First-principles data

Compound & Space group & Case & Method & Result \\
\hline
ZrAuAl2 & P4/mmm & neutral Al vacancy, 32-atom cell & DFT-r2SCAN & density of states within about 0.4 eV of the Fermi level 0.418 states/eV per atom \\
Cu$_{5}$Pt$_{7}$ & Pmm2 & Co$_\text{Pt}$ defect (site 5 of 5), 14.3% Co substitution & DFT-HSE06 & density of states within about 0.4 eV of the Fermi level 0.370 states/eV per atom; spin polarisation near the Fermi level -5.69 %; net spin moment of the cell 2.901 μB; largest spin moment on one atom 2.510 μB \\